Q: What does ωB97M-V/SMD//B3LYP-D4 give for the aqueous cleavage of the Si-O bond of Si(OSiH3)F2-OSiH3 (a cluster model of SiO2) by water (helped by NH4⁺) (3 additional explicit H₂O, etchant at 1 mol L⁻¹, associative reaction path) (remark: this method missed its lab check; in ωB97M-V/SMD it lies below a neighboring minimum, so is no barrier from that side)?
A: The relative Gibbs energy of the third transition state (hydrogen transfer, 25 °C, separated reactants = 0) is 50.2 kJ mol⁻¹.